Simulation summary

Q: What does GGA-PBEsol give for tetragonal SnTl$_{2}$CaSe$_{4}$ (I$\bar{4}$2m, tetragonal) (remark: without LO-TO splitting)?
A: The highest zone-center phonon is 231 cm⁻¹.

Q: What does r²SCAN give for CaTiSb2 (R3m)?
A: The volume is 27 Å³ per atom.